Calculated properties

monoclinic AlB4N3As2 (Cm), at 4 gigapascals by r2SCAN -> computed band gap 0.32 eV
trigonal Al4TeSeS2 (P3m1) by r²SCAN+D3(BJ) -> computed band gap 0.87 eV
cubic GaHg (P213) by PBE -> formation enthalpy 0.09 eV atom⁻¹
TiNbSi2 (Pmmm) by r2SCAN -> mean density of states in a window of roughly ±0.2 eV centred on EF 0.543 states/eV per atom, Fermi velocity averaged over the Fermi surface 4.959 10⁵ m/s
CdSn3S4 (P4mm), at 2 GPa by LDA -> mean density of states in a window of roughly ±0.2 eV centred on EF 0.248 states/eV per atom
TiSiO4 (Fmmm) by PBEsol -> formation enthalpy -2.94 eV atom⁻¹
rhombohedral CaLa2FeO6 (R-3), +1% strain along [0001], no Poisson relaxation by PBE+U -> net magnetization 0.40 μB/atom
cubic cobalt metal (Fm-3m), AFM, alternating (001) planes by PBEsol (remark: doubtful) -> relative energy (reference: run with ferromagnetic initial moments) 127.4 meV per Co atom
rhombohedral Ga2TeS (R-3m), -0.5% (10-10) biaxial strain by PET-OMat-S (machine-learned potential) -> strain-induced change in total energy -0.016 meV atom⁻¹, average in-plane stress (tensile positive) 0.093 GPa
orthorhombic Eu2Rh3Zn2Al7 (Cmcm) by PBE+U -> largest atomic spin magnetic moment 6.700 Bohr magnetons
tetragonal SiGe3 (P-4m2) by HSE06 -> computed band gap 0.97 eV
orthorhombic AlSc3N4 (Pmmm) by PBEsol (remark: without LO-TO splitting) -> highest optical phonon frequency at Γ 680 cm⁻¹